Task: estimate the ωB97M-V/SMD//B3LYP-D4 result for the attack of aqueous OH⁻ that breaks the Si–Si bond of the Si cluster model SiH3-SiH3 (4 further explicit waters, etchant at 1 mol/L, associative path) (remark: this method missed its lab check).
Answer: activation free energy at 25 °C (largest rise from the reactants or any earlier minimum) 43.6 kJ/mol, log10 of the reaction rate per bond in 1/s from the Eyring equation at 25 °C with 1 M etchant 5.2 and log_10 of the second-order transition-state theory rate constant per bond in M⁻¹ s⁻¹ (25 °C, dilute limit) 5.2

Q: What does PBEsol give for polar orthorhombic (Pca21) Hf0.5Zr0.5O2 with Ti on 12.5% of the cation sites ((111) film at +2% biaxial strain, one quasi-random Hf14Zr14Ti4O64 cell) (remark: not checked against measurements)?
A: The a-axis lattice constant is 5.301 Å, the cell parameter b is 5.022 Å and the lattice parameter c is 5.060 Å.

Task: estimate the rev-vdW-DF2 result for Au on C(111) diamond fully capped with H (one per top C atom), single-adatom limit (remark: the same calculation in r2SCAN+rVV10 missed its lab check on metal adatoms).
Answer: ΔE_ads from the free atom (negative = exothermic) -0.593 eV

Task: estimate the rev-vdW-DF2 result for the band of the Ru-C stretch of CH bonded to two C and Ru (mixed with the skeletal bend at C bonded to three C and Ru; skeletal bend at CH bonded to two C and Ru; 5 modes per cell) at the reacting site after the step Ru(EtCp)2 → C14H17Ru* + H* (Ru(EtCp)2 dissociates at a C-H bond of an ethyl's CH3) on Ir(111), with a quarter layer of O in fcc hollows (2×2) (1.0 nm² cell) (remark: the product may have lower forms).
Answer: ⟨d⟩ of the stretching bonds 2.186 Å

Q: What does r2SCAN ΔSCF give for an O atom (neighbours Zn at 1.93 Å (which has 4 O), Zn at 1.94 Å (4 O), Ga at 2.02 Å (5 O), In at 2.25 Å (6 O)) in amorphous multicomponent oxide with In, Ga and Zn cations in a mole ratio of 5:1:6 (defect-free, quenched sample 6) (remark: not checked against measurements; a learned potential made the glass)?
A: The O 1s core-level binding energy shift relative to the O average in the defect-free film is -0.15 eV.

Q: What does RPBE give for Ru diffusion along the coincidence interface of Cu(111) with Ru(0001) (matched at 13:12 surface cells, rotated by 16.1°, Ru strained by -2.7% and -2.7%) (remark: the same calculation in r2SCAN missed its lab check; an idealized interface)?
A: The segregation energy from the Cu lattice interior, most stable bulk site as reference (negative = stable segregation) is -0.40 eV.

Q: What does r2SCAN-D4/SMD//B3LYP-D4 give for the aqueous cleavage of the Si-N bond of Si(NH2)2(OH)-NHSiH3 (a cluster model of silicon nitride) by HF (4 further explicit waters, etchant at 1 mol/L, associative path) (remark: this method missed its lab check)?
A: The ΔG(separated reactants → reactant complex) at 25 °C is -9.5 kJ/mol, the activation free energy from the separated reactants to the first transition state (Si–F bond formation) at 25 °C is 4.7 kJ/mol, the G(first intermediate, adduct) − G(separated reactants) at 25 °C is -49.3 kJ/mol, the G_rel of the 2nd TS (H transfer, 25 °C, reference: reactants at infinite separation) is -4.7 kJ/mol, the Gibbs free energy of the second intermediate (adduct) relative to the separated reactants at 25 °C is -5.8 kJ/mol and the free energy at 25 °C of the third activated complex (2 hydrogen transfers) with the separated reactants taken as zero is -3.9 kJ/mol.

Task: estimate the r2SCAN on r2SCAN+rVV10 geometries result for HfS2 (P-3m1) with Br on 5.56% of the S sites (1.7×10²¹ cm⁻³) (bulk layered crystal, periodic array of neutral dopants, at the undoped r2SCAN+rVV10 lattice, no spin-orbit coupling) (remark: the same calculation in HSE06 missed its lab check).
Answer: computed change in the gap between the host-like VBM and CBM on doping 0.102 eV

Q: What does HSE06-D3(BJ)//r2SCAN+rVV10 with a ωB97M-V cluster correction give for the reaction O-GeI3* + H → O-GeI2* + HI (ligand's removal by a hydrogen atom; following O-H* + GeI4 → O-GeI3* + HI; the grafted Ge is bonded to one O of the surface) on α-cristobalite SiO2(101) with 4.9 single silanols per nm² (1.63 nm² cell) (remark: not checked against measurements; no saddle was found)?
A: The overall kinetic barrier (largest E_later − E_earlier over all pairs of states, counting desorption) is 0.41 eV.

Q: What does RPBE//r2SCAN+rVV10 give for the removal of one surface atom as PCl3(g) on initially bare InP(110), after adsorbing 10.9 Cl per nm² (1.47 nm² cell) (remark: not checked against measurements; a rebuilt layer, which a real surface needn't reach; an upper bound)?
A: The removal energy of the most easily removed site found, with surface species providing any ligands is 1.02 eV.

Task: estimate the RPBE at r2SCAN's lattice result for N on O's site next to N on O's site in cubic Sc2O3 in Ia-3 (charge +3, C1 symmetry, local vibrational mode: the only one, mainly a stretch of N-N) (remark: its lab check passed, but had no case like this).
Answer: harmonic vibrational wavenumber 1834 cm⁻¹

Q: What does HSE06 give for a Si atom (bonded to 4 C at 1.86 to 1.89 Å; 2.5 Å from the defect's centre; 1.4 Å into the 4H-SiC from the interface at the C face (000-1) of 4H-SiC) at a C dangling bond (backed by three Si) with added NH2 (charge 0; 0.6 Å into the amorphous SiO2 from the interface at the C face (000-1) of 4H-SiC) in a stack of SiO2 on the polar faces of 4H-SiC (remark: one small model of the interface)?
A: The ground-state intrinsic atomic orbital (IAO) charge on the silicon atom is 1.06 e.

Q: What does r2SCAN give for an O atom (bonded to 2 In and 2 Ga; 3.81 Å from the defect) at an O vacancy with two H 3.5 and 4.1 Å away (charge 0; as two H on metals; the missing O was bonded to 1 In and 2 Ga; the metals nearest to the vacant site are Ga at 2.0 Å, In at 2.0 Å, Ga at 2.3 Å, In at 3.0 Å and In at 3.5 Å) in amorphous In-Ga mixed oxide with a molar In-to-Ga ratio of 1:2 (remark: such values missed their lab check; a learned potential made the glass)?
A: The oxygen-17 quadrupolar coupling C_Q is 0.98 MHz and the quadrupole asymmetry parameter η is 0.67.

Task: estimate the rev-vdW-DF2//r2SCAN+rVV10 result for the etch step Br2(g) → Br (on 1 Hf and 1 O) + Br (on 2 Hf), with the surface's Hf-O formed, and Hf-O parted (Br2 breaking its Br-Br bond) on clean (001)-oriented slab of monoclinic HfO2 (1.06 nm² cell) (remark: not checked against measurements; the surface is metastable, as it has a lower form).
Answer: binding energy of the reactant on the surface before reaction (negative if bound) -1.35 eV and E(product) − E(separated reactants) -1.15 eV

Q: What does HISS give for the In vacancy adjacent to a F interstitial in bixbyite indium oxide (on the In site with 6 O neighbours at a mean 2.19 Å, net spin 1 μB at charge -1 and 0 μB at charge -2) (remark: one charge is never the lowest (negative U); the same atoms are lower as another defect; a lower electronic state was found; it has rearranged away from the named sites; such values missed their lab check)?
A: The Franck–Condon relaxation energy in charge state -2 after a vertical transition from charge state -1 is 3.30 eV.

Task: estimate the r2SCAN result for decohesion between adjacent (310) planes in silicon (Si) in No. 227 (a cut that shares one atomic plane's atoms between the two sides) (remark: this cut was chosen for its relaxed work, and a flat one may break fewer bonds).
Answer: decohesion energy without relaxation at a separation of 1.05 Å beyond the equilibrium interplanar spacing 2.624 J/m^2, decohesion energy without relaxation at a separation of 1.4 Å beyond the equilibrium interplanar spacing 3.407 J/m^2, decohesion energy without relaxation at a separation of 1.9 Å beyond the equilibrium interplanar spacing 4.140 J/m^2, decohesion energy without relaxation at a separation of 2.6 Å beyond the equilibrium interplanar spacing 4.541 J/m^2, decohesion energy without relaxation at a separation of 3.6 Å beyond the equilibrium interplanar spacing 4.654 J/m^2 and unrelaxed cleavage energy at full separation 4.703 J/m^2

Q: What does optB86b-vdW on r2SCAN geometries give for vacancy-mediated Mg diffusion in palladium silicide (Pd2Si) in No. 189 (on Pd's site, paired with a vacancy of Pd) (remark: not checked against measurements; the whole cell distorts, so it may depend on the cell's size; activation energies built on it missed their lab check)?
A: The in-plane migration barrier, (001) plane is 1.35 eV, the Em (3D), upper bound is 1.56 eV and the highest saddle-point energy for solute jumps, relative to the most stable solute–vacancy pair is 0.64 eV.

Task: estimate the rev-vdW-DF2 on r2SCAN+rVV10 geometries result for the reaction Se-Se + HBr → Se-Br + H-Se of one molecule with one Se-Se bond in amorphous GeSe2 (at one 2.41 Å bond picked for a low transition state, with the attacked Se bonded to 1 Ge and 1 Se, and the leaving Se to 1 Ge and 1 Se at an angle of 86° to the bond) (remark: not checked against measurements; a learned potential made the glass).
Answer: reactant complex energy with respect to the isolated molecule and the empty glass -0.33 eV

Q: What does transition-state theory with Eckart tunneling on ωB97M-V//ωB97X-D3(BJ) give for the gas-phase oxidative addition Rh(EtCp) + H2O → RhH(EtCp)(OH) (remark: this method missed its lab check on rates; needs a change of spin, so may be far slower; another path, which needs no crossing of spins, may set the rate; may be far slower at low pressure)?
A: The common logarithm of the limiting high-pressure second-order rate constant in cm³/(molecule·s) at 100 °C via the singlet pathway is -19.0, the common logarithm of the limiting high-pressure second-order rate constant in cm³/(molecule·s) at 200 °C via the singlet pathway is -18.0, the common logarithm of the limiting high-pressure second-order rate constant in cm³/(molecule·s) at 300 °C via the singlet pathway is -17.4 and the common logarithm of the limiting high-pressure second-order rate constant in cm³/(molecule·s) at 400 °C via the singlet pathway is -16.8.

Task: estimate the harmonic transition-state theory on optB88-vdW//rev-vdW-DF2 result for the reaction acac* → CH3C(O)CHC(CH2)O* + H* on Al-terminated NiAl(100) (acac: acetylacetonate) (remark: the same calculation in rev-vdW-DF2 missed its lab check on barriers).
Answer: log10 of the forward rate constant in s⁻¹ at 200 °C 6.0, log10 of the forward rate constant in s⁻¹ at 300 °C 7.2, log10 of the forward rate constant in s⁻¹ at 400 °C 8.1 and common logarithm of the rate constant of the back reaction in s⁻¹ per site, at 300 °C and unit coverages -0.7

Task: estimate the HSE06 on r2SCAN geometries result for an In atom (bonded to 6 O; 2.57 Å from the defect) at interstitial H (charge +1; as a hydroxyl; nearest metals Zn at 2.2 Å, Zn at 2.5 Å, In at 2.6 Å, In at 2.6 Å and In at 2.8 Å) in amorphous In-Zn oxide (In:Zn = 1:2) (remark: such values missed their lab check, which had only other elements; a learned potential made the glass).
Answer: quadrupole coupling constant C_Q of ¹¹⁵In -107 MHz

Task: estimate the r2SCAN with a full core hole result for an O atom (of a hydroxyl; neighbours Zn at 2.10 Å (which has 5 O), In at 2.16 Å (6 O), In at 2.23 Å (5 O); H at 0.977 Å; 0.98 Å from the defect) at interstitial H (charge +1; as a hydroxyl; nearest metals Zn at 2.4 Å, Zn at 2.5 Å, Zn at 2.5 Å, In at 2.6 Å and In at 2.7 Å) in amorphous multicomponent oxide with In, Ga and Zn cations in a mole ratio of 5:1:3 (1 eV broadening, energy scale calibrated to ZnO's measured peak) (remark: such values missed their lab check; a learned potential made the glass; the structure isn't a minimum in HSE06; includes a lasting rearrangement of the glass).
Answer: X-ray absorption onset E_onset at the O K edge (0.25 Mb criterion) 533.50 eV, centroid energy of the O K-edge absorption spectrum between 528 and 548 eV 539.50 eV, O K-edge NEXAFS peak position (1st of 3) 535.6 eV, O K-edge XAS peak position (peak 2 of 3) 538.7 eV and energy of the 3rd of 3 absorption maxima at the oxygen K edge 542.7 eV

Task: estimate the HSE06 on r2SCAN geometries result for In2O3 (cubic, Ia-3) with a substitutional P content of 9.5×10²⁰/cm³ (3.12% of In lattice sites) (periodic array of neutral dopants, site beside 6 O, at the undoped r2SCAN lattice, site symmetry 2, no spin-orbit coupling) (remark: this method missed its lab check).
Answer: BM shift (undoped host, RBA, same electron density n) 1.735 eV, m*e,opt of the undoped host in the RBA at matched carrier density 0.440 m_0 and bare plasma energy for the same number of electrons in the rigid bands of the undoped host 2.45 eV

Q: What does HSE06-D3(BJ)//r2SCAN+rVV10 with a ωB97M-V cluster correction give for the etch step (*Ge)2(*GeH)Ge(OCH3) + HCl(g) → (*Ge)2GeCl(OCH3) + *GeH2 (HCl breaking the Ge-Ge dimer bond) on dimerized Ge(100)-(2×1) with one terminal Ge-H bond per dimer atom (1.28 nm² cell) (remark: not checked against measurements; a proton is already shared or passed in the adsorbed state)?
A: The initial-state adsorption energy Ead (negative for binding) is -0.43 eV.

Task: estimate the PBEsol on HSE06 geometries result for Ga incorporated on the Hf sublattice adjacent to Ga incorporated on the Hf sublattice in HZO (HfZrO4) in No. 7 (polar orthorhombic phase, Hf and Zr in alternate (001) planes, charge -1, spin 1/2, about C1 symmetry, nucleus: Ga with 6 O at 1.90 to 2.16 Å, part of the defect, 1.9 Å from the atom with the most spin) (remark: this charge is never the stable one; the isotropic part lacks core polarization).
Answer: Fermi contact term for ⁶⁹Ga -91.3 MHz and ⁶⁹Ga anisotropic hyperfine parameter b (A∥ = a + 2b) 0.97 MHz

Task: estimate the r2SCAN+rVV10 on r2SCAN geometries result for cleavage on the (210) plane of Mo in Im-3m (with a stepped cut in a cell of 3.15 × 14.09 Å) (remark: not checked against measurements; r2SCAN probably overstates the clean faces' magnetism).
Answer: Griffith work of fracture after relaxation (both fracture surfaces together, lowest-energy structure identified by r2SCAN) 7.36 J/m^2

Q: What does r2SCAN on HSE06 geometries give for Si incorporated on the Al sublattice adjacent to Zr incorporated on the Al sublattice in w-aluminum nitride (charge +1, spin 1/2, about C1 symmetry, nucleus: Al with 4 N at 1.86 to 1.95 Å, 3.27 Å from the atom with the most spin) (remark: the isotropic part lacks core polarization)?
A: The a_iso(²⁷Al) is 13.5 MHz and the ²⁷Al anisotropic hyperfine constant b (A∥ = a + 2b) is 1.44 MHz.

Task: estimate the optB88-vdW//rev-vdW-DF2 result for the decomposition of surface-bound RhF6 to surface-bound RhF5 and F on Rh(111) with 15.9 coadsorbed Zn atoms per nm² (1.01 nm² cell) (remark: the same calculation in rev-vdW-DF2 missed its lab check on clean surfaces' barriers; it binds differently on the clean surface; further bonds break past the saddle).
Answer: ΔEa,app (covered − clean), with gas-phase reference states -1.28 eV

Q: What does PBE0-D3(BJ)//ωB97X-D3(BJ) give for the gas-phase dissociative ionization of BCl2[N(SiMe3)2] by electron impact into BCl2⁺, neutral N(SiMe3)2 and 2 electrons (hmds: bis(trimethylsilyl)amido) (remark: not checked against measurements)?
A: The thermochemical threshold Eth(0 K) is 12.91 eV.

Q: What does r2SCAN-D4//ωB97X-D3(BJ) give for the complex of SiF3I with AlFI2 formed when SiF4 and AlI3 exchange ligands in the gas phase (singlet) (remark: not checked against measurements)?
A: The enthalpy relative to the separated reactants at 298 K is 8.7 kJ/mol.

Q: What does optB86b-vdW on r2SCAN geometries give for vanadium incorporated on the Al sublattice in purple plague (AuAl2) in No. 225 (rich limits set by the pure elements or spontaneous vacancies, ignoring other compounds) (remark: not checked against measurements)?
A: The solution energy of V under Au-rich conditions, relative to bulk V is 0.98 eV and the solution energy of V under Al-rich conditions, relative to bulk V is 1.64 eV.

Task: estimate the HSE06 on r2SCAN geometries result for a Zn atom (bonded to 3 O and 1 H; to 4 O without the defect; 1.68 Å from the defect) at an O vacancy with one H 3.7 Å away (charge -1; as H on metal; the missing O was bonded to 4 Zn; the metals nearest to the vacant site are Zn at 1.3 Å, Zn at 1.7 Å, Zn at 1.7 Å, Zn at 2.8 Å and In at 3.3 Å) in amorphous In-Zn mixed oxide with a molar In-to-Zn ratio of 1:3 (remark: such values missed their lab check; a learned potential made the glass; it may ionize in a larger cell; metals trap two of the electrons, and in HSE06 such forms are almost never as stable as charge +1; includes a lasting rearrangement of the glass).
Answer: C_Q (e²qQ/h) of ⁶⁷Zn 10.1 MHz